scission of surface-bound CH2CCHC into surface-bound CH2C and CHC on Ir(111) predosed with N to 3.9 atoms/nm², supercell area of 1.03 nm²
functional: rev-vdW-DF2
d(C–C) at the saddle point for the bond being cleaved: 2.15 Å
abs(ν_imag) at the TS, rigid slab: 407 cm^-1
net adsorbate charge at the transition state from Bader analysis: -0.56 e
E_ZPE(TS) − E_ZPE(IS): -0.11 eV